Computed values

Task: estimate the DFT-HSE06 result for interstitial Si in zinc-blende SiGe (space group F-43m) (an ordered alloy, charge -1, spin 1/2, about C1 symmetry, nucleus: Si with 4 Ge at 2.40 to 2.41 Å, 2.96 Å from the atom with the most spin, mean of 2 alike) (remark: the state is in doubt; probably depends on the cell's size; the isotropic part lacks core polarization).
Answer: principal ²⁹Si hyperfine value (smallest in size) -95.2 MHz, principal ²⁹Si hyperfine value (middle in size) -96.5 MHz and principal ²⁹Si hyperfine value (largest in size) -103 MHz

Task: estimate the CCSD(T)//ωB97X-D3(BJ) result for the gas-phase dissociative electron attachment e⁻ + GeMe(SiH3) → Ge(SiH3) + CH3⁻ (remark: not checked against measurements).
Answer: thermochemical threshold energy at 0 K 2.60 eV

Q: What does r2SCAN+rVV10 give for the reaction AsH2* → AsH* + H* (decomposition of an adsorbed fragment; the group's H moves to a surface As atom that is three or more bonds from its site, and its As atom bonds to a surface Ga atom that is two bonds from its site) at a threefold atom at the trench's edge and the dimer atom that it bears (Ga-AsH2 and As-H) on β2 phase of the otherwise clean GaAs(001)-(2×4) surface (lateral cell area of 2.55 nm²)?
A: The length of the new H-As bond in the product is 1.51 Å and the length of the new As-Ga bond in the product is 2.56 Å.

Q: What does scalar-relativistic r2SCAN give for the scandium–zinc neutral-atom pair in isolation (lowest state found, positive when the dipole vector (− to +) points toward Zn)?
A: The dipole moment (0.5 Å apart) is -3.42 D, the dipole moment (0.6 Å apart) is -3.38 D, the dipole moment (0.7 Å apart) is -4.20 D, the dipole moment (0.8 Å apart) is -4.88 D, the dipole moment (0.9 Å apart) is -5.46 D and the dipole moment (1 Å apart) is -5.87 D.

Task: estimate the r2SCAN with spin–orbit coupling result for tetragonal Mo5Si3 (space group I4/mcm) (r2SCAN structure).
Answer: ballistic conductance per area (across the (001) plane) 0.429 ×10¹⁵ S/m², ballistic conductance per area (across the (100) plane) 0.490 ×10¹⁵ S/m², ballistic conductance per area (across the (110) plane) 0.458 ×10¹⁵ S/m², ballistic conductance per area (across the (101) plane) 0.442 ×10¹⁵ S/m² and ballistic conductance per area (across the (111) plane) 0.449 ×10¹⁵ S/m²

Q: What does DFT-r2SCAN give for an In atom (bonded to 5 O and 1 H; to 6 O without the defect; 2.08 Å from the defect) at an O vacancy holding one H (charge -1; as H on metal; the missing O was bonded to 3 In and 1 Zn; nearest metals Zn at 1.5 Å, Zn at 1.7 Å, Zn at 1.8 Å, Zn at 2.4 Å and Zn at 3.2 Å) in am-InGaZnO₄ (remark: not checked against measurements; a learned potential made the glass; metals trap two of the electrons, and in HSE06 such forms are almost never as stable as charge +1; includes a lasting rearrangement of the glass; without the cell's charged background, about 0.2 eV higher per unit of positive charge; with the core hole its sign may differ)?
A: The initial-state In 1s binding-energy shift (relative to its element's mean in the defect-free film) is 0.10 eV and the initial-state In 1s binding-energy shift (relative to the same atom without the defect) is 0.42 eV.

Q: What does LAK on r2SCAN geometries give for a Zn atom (bonded to 5 O; 2.75 Å from the defect) at interstitial H (charge -1; as a hydroxyl; nearest metals Ga at 2.4 Å, Zn at 2.5 Å, Zn at 2.6 Å, Zn at 2.7 Å and Ga at 2.9 Å) in amorphous 1:3:6 indium-gallium-zinc oxide (remark: such values missed their lab check; a learned potential made the glass; metals trap two of the electrons, and in HSE06 such forms are almost never as stable as charge +1; includes a lasting rearrangement of the glass)?
A: The quadrupole coupling C_Q of ⁶⁷Zn is 10.4 MHz.

Q: What does RPBE give for H₂/RuAl(110), clean surface (intact molecule, surface coverage 1.00 nm^-2) (remark: the same calculation in r2SCAN+rVV10 missed its lab check; partly dissociated, with a bond stretched by over 18%)?
A: The adsorption energy (negative if bound) is -0.58 eV.

Task: estimate the HSE06 on r2SCAN geometries result for an O atom (bonded to 2 In, 1 Ga and 1 Zn; 2.83 Å from the defect) at interstitial H (charge -1; as a hydroxyl; nearest metals Ga at 2.4 Å, In at 2.4 Å, In at 2.7 Å, Ga at 2.9 Å and In at 2.9 Å) in amorphous 5:1:3 indium-gallium-zinc oxide (remark: such values missed their lab check; a learned potential made the glass; the structure isn't a minimum in HSE06; metals trap two of the electrons, and in HSE06 such forms are almost never as stable as charge +1; includes a lasting rearrangement of the glass).
Answer: quadrupole coupling C_Q of ¹⁷O 4.29 MHz

Q: What does DFT-r2SCAN give for 4H-SiC (P63mc) with N on 6.25% of the Si sites (3.0×10²¹ cm⁻³) (periodic array of neutral dopants, site beside 4 C (quasi-cubic), at the undoped r2SCAN lattice, site symmetry m, no spin-orbit coupling) (remark: not checked against measurements; another form is close in energy, and other methods may prefer it; the valence band edge is ill-defined)?
A: The calculated mean energy of the second-lowest minority-spin impurity band in the gap (above the valence band edge) is 1.73 eV, the calculated bottom of the second-lowest minority-spin impurity band in the gap (above the valence band edge) is 1.33 eV, the calculated top of the second-lowest minority-spin impurity band in the gap (above the valence band edge) is 2.15 eV, the filling of the second-lowest minority-spin impurity band in the gap is 0.0 %, the share on N of the second-lowest minority-spin impurity band in the gap is 40 % and the share on N's neighbors of the second-lowest minority-spin impurity band in the gap is 29 %.

Q: What does ωB97M-V//ωB97X-D3(BJ) give for the gas-phase ion-pair formation e⁻ + MoOCl(NMe2) → MoCl(NMe2)⁺ + O⁻ + e⁻ (remark: not checked against measurements; a ground state's spin is unsure)?
A: The thermochemical threshold energy at 0 K is 11.87 eV.

Q: What does DFT-r2SCAN give for an In atom (bonded to 4 O and 1 H; to 6 O without the defect; 1.90 Å from the defect) at interstitial H (charge -1; as H on metal; nearest metals Zn at 1.6 Å, In at 1.9 Å, In at 2.9 Å, Zn at 3.1 Å and In at 3.5 Å) in In-Zn-O in the amorphous phase (In:Zn at. ratio 5:1) (remark: such values missed their lab check, which had only other elements; a learned potential made the glass; usually not the lowest form at this charge)?
A: The quadrupole coupling C_Q of ¹¹⁵In is 354 MHz and the field-gradient asymmetry η is 0.55.

Q: What does rev-vdW-DF2//r2SCAN+rVV10 give for the reaction O-[C3H9Si]* + Ru(acac)3 → O-Ru(acac)2* + [C3H9Si]acac (Ru(acac)3 = tris(acetylacetonato)ruthenium) at a full inhibitor layer of (dimethylamino)trimethylsilane (bound by SiMe3(NMe2) + H* → SiC3H9* + C2H7N; 0.7 per nm²) on methyl-functionalized amorphous SiO₂ (model of SiOCH) with 2.8 Si-CH₃/nm² and 1.4 OH/nm² (slab cell with a surface area of 1.45 nm²) (remark: not checked against measurements; a higher saddle may lie on the way; from a constrained structure, not a true saddle; one patch of a glass that a learned potential made; the slab may have a lower form)?
A: The transition-state energy (relative to the separated reactants) is 1.87 eV.

Q: What does r2SCAN+rVV10 give for α-PbO₂-structured TiO₂ with 1 Ti replaced by W and 2 O replaced by N in a cell of 8 formula units (lowest-energy configuration found, zero stress) (remark: this method missed its lab check; these methods wrongly put other TiO2 phases below rutile; the α-PbO2-type cell's phonons weren't tested)?
A: The energy relative to the rutile phase is -23.1 meV per formula unit.

Q: What does r2SCAN+rVV10 give for Pca2₁ Hf₀.₅Zr₀.₅O₂ with 6.25% Ce on the cation sites ((001) film, εxx = εyy = +1%, single SQS cell (Hf₁₅Zr₁₅Ce₂O₆₄))?
A: The effective coordination number of Ce is 6.7, the mean bond length of Ce is 2.273 Å, the effective coordination number of Hf is 6.7, the mean bond length of Hf is 2.142 Å, the effective coordination number of Zr is 6.7 and the mean bond length of Zr is 2.154 Å.

Task: estimate the DFT-r2SCAN result for the V_N–V_Si pair in β-Si₃N₄ (space group P6₃/m) (ground-state structure at each charge state q) (remark: not checked against measurements).
Answer: relaxation volume (charge -1, Fermi level at the valence band top) -7.3 Å³, relaxation volume (charge -1, Fermi level at the conduction band bottom) -9.6 Å³, slope of the formation energy with tensile biaxial strain in the (001) plane (charge -1, Fermi level at the valence band top) 258 meV/%, slope of the formation energy with tensile strain under uniaxial stress along [100] (charge -1, Fermi level at the valence band top, minimum over orientations) -4 meV/% and slope of the formation energy with tensile strain under uniaxial stress along [100] (charge -1, Fermi level at the valence band top, maximum over orientations) 175 meV/%

Task: estimate the RPBE//r2SCAN+rVV10 result for the etch step *In + *PH2 + HF(g) → *In-F + PH3(g) (HF turning PH2 into PH3; once the site has reacted with 1 HF) on InP(100)-(2×2), ending in P dimers with one H each (A = 1.39 nm² per surface cell) (remark: not checked against measurements; a better way to the gas may need less; a spin crossing wasn't calculated).
Answer: overall barrier (largest rise from any state to a later one, desorption included) 1.59 eV

Q: What does r2SCAN with semicore states give for an O atom (bonded to 1 In, 1 Ga and 1 Zn at 1.88 to 2.06 Å) in amorphous 1:1:4 indium-gallium-zinc oxide (defect-free, melt-quenched sample 1) (remark: such values missed their lab check; a learned potential made the glass)?
A: The quadrupole coupling C_Q of ¹⁷O is 4.99 MHz.

Task: estimate the r2SCAN+rVV10//rev-vdW-DF2 result for the elementary step CH₃CH(CH₃)OH* + * → CH₃CH(CH₃)O* + H* on Mo(110) (remark: the same calculation in rev-vdW-DF2 missed its lab check).
Answer: activation barrier from the adsorbed reactant 0.29 eV and energy of the transition state relative to the gas-phase reactant -0.90 eV

Task: estimate the DFT-HSE06 result for V_O in bixbyite Y₂O₃ (charge +1, spin 1/2, about C1 symmetry, nucleus: Y with 5 O at 2.21 to 2.31 Å, with the most spin) (remark: hardly checked against measurements for such a metal; the orbital term is left out, and may be large; the isotropic part lacks core polarization).
Answer: principal ⁸⁹Y hyperfine value (smallest in size) -53.8 MHz, principal ⁸⁹Y hyperfine value (middle in size) -54.8 MHz and principal ⁸⁹Y hyperfine value (largest in size) -72.9 MHz

Q: What does DFT-HSE06 give for wurtzite Al₀.₆₇Sc₀.₃₃N alloyed with Ga at 25% of the cation sites (fully relaxed, single Al₂₀Sc₁₆Ga₁₂N₄₈ SQS)?
A: The static permittivity perpendicular to c (at fixed strain) is 9.63 and the static permittivity along c (at fixed strain) is 12.69.

Task: estimate the transition-state theory on rev-vdW-DF2//r2SCAN+rVV10 (no better than guessing on published processes) result for the initial uptake of MoCl5 after the inhibitor p-toluidine (100 Pa; a full layer wherever it stays) on bare W(110) vs. amorphous Si₃N₄ (4.3 nm⁻² NH₂, 4.3 nm⁻² NH) (precursor partial pressure 10 Pa) (remark: this method missed its lab check on sticking probabilities; first steps on ideal surfaces, not a film's selectivity; one patch of a glass that a learned potential made; the limits are for a further step that takes 1 s or no time; the slab has a lower form; this approach missed its lab check on selectivity; uptake on Si3N4 may be too high; uptake on W(110) may be too high).
Answer: lower limit of log10 of the uptake rate on W(110) over that on Si3N4 (550 °C) -11.9 and upper limit of log10 of the uptake rate on W(110) over that on Si3N4 (550 °C) 1.4

Task: estimate the r2SCAN+rVV10 result for the reaction O-H* + ZrCp(NMe2)3 → O-Zr(C5H5)(NMe2)2* + HNMe2 (first ligand exchange) on hydroxylated (-111) surface of monoclinic ZrO₂, bearing 4.5 bridging OH groups per square nanometre (lateral cell area of 1.33 nm²).
Answer: length of the new Zr-O bond in the product 2.29 Å

Q: What does PBEsol ΔSCF on r2SCAN geometries give for the N_Se–O_Se pair in 2H-WSe₂ (2H polytype, at the measured lattice, charge -1, atom: N with 3 W at 2.02 Å and 1 O at 2.40 Å, part of the defect) (remark: such values missed their lab check)?
A: The core-level N 1s binding-energy shift (relative to N on Se's site at charge -1) is -0.11 eV.

Task: estimate the DFT-r2SCAN result for a Zn atom (bonded to 4 O; 3.18 Å from the defect) at interstitial H (charge -1; as H on metal; nearest metals Zn at 1.7 Å, Zn at 1.8 Å, Zn at 2.7 Å, Zn at 3.1 Å and Zn at 3.2 Å) in amorphous 5:1:6 indium-gallium-zinc oxide (remark: not checked against measurements; a learned potential made the glass; usually not the lowest form at this charge; without the cell's charged background, about 0.2 eV higher per unit of positive charge; with the core hole its sign may differ).
Answer: initial-state Zn 1s binding-energy shift (relative to its element's mean in the defect-free film) 0.13 eV and initial-state Zn 1s binding-energy shift (relative to the same atom without the defect) -0.05 eV

Q: What does HSE06-D3(BJ)//r2SCAN+rVV10 give for the reaction O-H* + Hf(MeCp)2Me(OMe) → O-Hf(MeCp)2Me* + MeOH (Hf(MeCp)2Me(OMe) = methoxo(methyl)bis(methylcyclopentadienyl)hafnium) at a full inhibitor layer of trimethoxy(propyl)silane (bound by Si(nPr)(OMe)3 + H* → SiC5H13O2* + CH4O; 2.5 per nm²), less one molecule per cell, on amorphous HfO₂ with 6.7 OH/nm² (slab cell with a surface area of 1.19 nm²) (remark: not checked against measurements; one patch of a glass that a learned potential made; the separated products may be too high)?
A: The reaction energy (from the separated reactants to the separated products) is 0.93 eV.

Task: estimate the DFT-r2SCAN result for H_i in a-In-Ga-Zn-O (In:Ga:Zn = 3:2:1) (Q = -1, μ3-hydroxo, r(In–O) = 2.11, 2.33 Å, r(Ga–O) = 2.15 Å, shortest r(H···O′) = 1.95 Å) (remark: a learned potential made the glass; this method's wavenumbers just missed their lab check).
Answer: harmonic O-H stretch wavenumber 3413 cm-1, O-H bond length 0.982 Å and Bader charge of H 0.61 e

Q: What does HSE06 on r2SCAN geometries give for an In atom (neighbours O at 2.03, 2.04, 2.20, 2.22 and 2.30 Å; H at 2.19 Å; nearest metal Ga at 3.07 Å; 2.19 Å from the defect) at an O vacancy holding two H (charge +1; as two H on metals; the missing O was bonded to 1 In and 2 Ga; nearest metals Ga at 1.8 Å, In at 2.4 Å, In at 3.1 Å, Ga at 3.3 Å and Ga at 3.4 Å) in In-Ga-O in the amorphous phase (In:Ga at. ratio 1:2) (remark: a learned potential made the glass; this form is never the stable one in HSE06)?
A: The net s spin on the atom (in its PAW sphere) is -0.004 electrons, the net p spin on the atom (in its PAW sphere) is -0.001 electrons and the net d spin on the atom (in its PAW sphere) is 0.003 electrons.

Task: estimate the binary-encounter-Bethe (BEB) theory on Hartree-Fock orbitals with an ωB97M-V threshold result for gaseous PbCl3 (name: lead trichloride) (remark: not checked against measurements; too low, as an outer core shell is left out).
Answer: peak total electron-impact ionization cross section 12.7 Å² and electron energy at the peak of the ionization cross section 67 eV

Task: estimate the ωB97M-V/SMD//B3LYP-D4 result for NH₂O⁻-induced splitting of Si(OSiH₃)₂(OH)-OSiH₃ (SiO₂ model cluster) at its Si–O bond under aqueous conditions (associative pathway, 3 additional explicit waters, etchant concentration 1 mol/L) (remark: this method missed its lab check).
Answer: electronic energy of the reactant complex relative to the separated reactants -96.4 kJ/mol, electronic energy of the first transition state relative to the separated reactants (Si-O forms and 2 H transfers) -42.1 kJ/mol, electronic energy of the first intermediate relative to the separated reactants (adduct) -95.5 kJ/mol, electronic energy of the second transition state relative to the separated reactants (Si-O forms) -55.5 kJ/mol, electronic energy of the second intermediate relative to the separated reactants (adduct) -74.4 kJ/mol and electronic energy of the third transition state relative to the separated reactants (Si-O breaks and H transfer) -50.8 kJ/mol

Task: estimate the transition-state theory on optB88-vdW//r2SCAN+rVV10 result for the reaction OH* + H2 → H* + H2O on amorphous MoO3 with 4.1 OH per nm² (a model of molybdenum's native oxide) (1.46 nm² cell, gas at 10 Pa) (remark: r2SCAN+rVV10 missed its lab check on barriers; a higher saddle may lie on the way; a lower path may exist; one patch of a glass that a learned potential made).
Answer: Arrhenius activation energy of the reaction from the adsorbed state (250 °C) 1.36 eV, log10 of the rate constant of the reaction from the adsorbed state in s⁻¹ (250 °C) -2.0, log10 of the reverse rate constant in s⁻¹ (250 °C) 12.9 and log10 of the reaction probability per collision (250 °C) -18.3

Task: estimate the DFT-HSE06 result for oxygen vacancy near the interface of (0001)-oriented Al₀.₂₅Ga₀.₇₅N with Al₂O₃ (interface 2, Al₀.₂₅Ga₀.₇₅N (000-1) (N face)/amorphous Al₂O₃, d = 3.9 Å into the Al₂O₃, site bonded to 4 Al atoms) (remark: one site in one model).
Answer: net spin moment (charge state +1) 1 μB, shortest distance across the vacancy, Al-Al (charge state +1) 2.95 Å and largest Hirshfeld spin of one atom, on Al (charge state +1) 0.18 μB